Task: estimate the DFT-PBEsol result for trigonal BiAgSeS [P3m1].
Answer: formation energy per atom -0.2 eV atom⁻¹

Task: estimate the DFT-PBEsol result for hexagonal Ta3WN4 [P-6m2].
Answer: formation energy per atom -1.1 eV atom⁻¹

Q: What does DFT-PBEsol give for trigonal C2V3Mo [P-3m1]?
A: The formation energy per atom is -0.5 eV atom⁻¹.

Q: What does DFT (r2SCAN) give for FrBiF6 [R-3]?
A: The formation energy per atom is -2.4 eV atom⁻¹.